Compound & Symmetry & System & Theory & Remark & Result \\
\hline
alpha-GeSe & Pnma & Sb on Se's site, in the growth that favours it most, with chemical potentials relative to the elements of -0.05 eV for Sb and -0.45 eV for Se & r2SCAN+rVV10 with HSE06 band edges & not checked against measurements & defect formation energy at the valence band maximum (q = +1) 1.41 eV; defect formation energy at the valence band maximum (q = 0) 1.45 eV; defect formation energy at the valence band maximum (q = -1) 1.61 eV; formation energy ΔEf with the Fermi level at the center of the bandgap 0.94 eV \\
amorphous indium gallium zinc oxide with an atomic ratio of In:Ga:Zn = 2:1:1 & - & Zn atom (bonded to 5 O; 3.73 Å from the defect) at an O vacancy holding one H (charge +1; as H on metal; the missing O was bonded to 2 Ga and 1 Zn; nearest metals Ga at 1.9 Å, Zn at 1.9 Å, Ga at 2.4 Å, Ga at 2.4 Å and Ga at 3.4 Å) & LAK on r2SCAN geometries & such values missed their lab check; a learned potential made the glass & C_Q(⁶⁷Zn) -20.6 MHz \\